r2SCAN+rVV10 gives atomic Cl adsorbed on AlN(0001), with three F for every four top Al atoms (coverage 1.00 per nm²) (remark: not checked against measurements; the slab has an unscreened polarization field; a bond of the surface opens) an adsorption energy (negative if bound) of -1.76 eV and an adsorption energy (against half a free Cl2 molecule) of -0.45 eV.
ωB97M-V//r2SCAN+rVV10 gives PO(OMe)3 adsorbed on α-cristobalite SiO2(101) with 4.9 single silanols per nm² (associative (non-dissociative) adsorption at 0.61 nm⁻²) (remark: the same calculation in r2SCAN+rVV10 missed its lab check) an adsorption energy (negative if bound) of -1.05 eV.
rev-vdW-DF2//r2SCAN+rVV10 gives SiH2 adsorbed on hydroxylated α-Al2O3(0001), with 15.3 bridging OH per nm² (coverage 0.73 per nm², intact) (remark: not checked against measurements) an adsorption energy (negative if bound) of -1.83 eV.
ωB97M-V//r2SCAN+rVV10 gives AlEt3 adsorbed on Si(100)-(2×1), with one H on each dimer atom (associative (non-dissociative) adsorption at 0.85 nm⁻²) (remark: not checked against measurements; counts from the monomer, though the vapour can be largely dimers) an adsorption energy (negative if bound) of -0.78 eV.
RPBE//rev-vdW-DF2 gives AlH2(N(CH3)2) adsorbed on Al-terminated γ-TiAl(110) (remark: the same calculation in rev-vdW-DF2 missed its lab check) an adsorption energy (negative if bound) of -1.49 eV and a formation energy (against Al(s), CH4(g), NH3(g) and H2(g)) of 1.28 eV.
ωB97M-V//r2SCAN+rVV10 predicts that hexafluoroacetylacetone (enol) adsorbed on 4H-SiC(0001), with one H on each top Si atom (coverage 1.02 per nm², intact) (remark: not checked against measurements) has an adsorption energy (negative if bound) of -0.51 eV.
optB88-vdW//rev-vdW-DF2 gives O<sub>3</sub>* on Ir(111) at an acac precoverage of 3.1 nm⁻² (1.61 nm² cell, acac: acetylacetonate) (remark: the same calculation in rev-vdW-DF2 missed its lab check on clean surfaces; the layer rearranges into a higher form than its reference, and a lower one may exist; an adsorbed state may be short-lived; it may split as it lands; the layer has a lower arrangement that the search missed; the search may have missed a lower arrangement of the layer) an adsorption energy (negative if bound) of -2.76 eV.
r2SCAN+rVV10 gives MoF6 adsorbed on fluorinated monoclinic HfO2(001), with 7.6 bridging F per nm² (coverage 0.95 per nm², intact) (remark: not checked against measurements; partly dissociated, with a bond stretched by over 18%; one of several forms of this termination; the surface is metastable, as it has a lower form; at best metastable, as a reacted form is lower in r2SCAN+rVV10) an adsorption energy (negative if bound) of -1.65 eV.
r2SCAN+rVV10 gives EtCOOH adsorbed on bare RuO2(110) (associative (non-dissociative) adsorption at 0.85 nm⁻²) (remark: this method missed its lab check; the slab's magnetism is unchecked; the slab's magnetism is probably much exaggerated; at best metastable, as a reacted form is lower in r2SCAN+rVV10) an adsorption energy (negative if bound) of -1.90 eV.
vdW-DF2 gives C<sub>2</sub>H<sub>2</sub> adsorbed on the bare (110) facet of W (associative (non-dissociative) adsorption at 0.88 nm⁻²) (remark: the same calculation in r2SCAN+rVV10 missed its lab check) an adsorption energy (negative if bound) of -3.25 eV.
r2SCAN+rVV10//rev-vdW-DF2 gives CH<sub>2</sub>CCHCCH adsorbed on the Al/Ni-terminated NiAl(110) surface (remark: the same calculation in rev-vdW-DF2 missed its lab check) an adsorption energy (negative if bound) of -3.47 eV and a formation energy (against CH4(g) and H2(g)) of 6.87 eV.
rev-vdW-DF2//r2SCAN+rVV10 gives SiH3(NEt2) adsorbed on bare Ge(100), with buckled dimers (p(2×2)) (associative (non-dissociative) adsorption at 0.78 nm⁻²) (remark: the same calculation in r2SCAN+rVV10 missed its lab check) an adsorption energy (negative if bound) of -1.12 eV.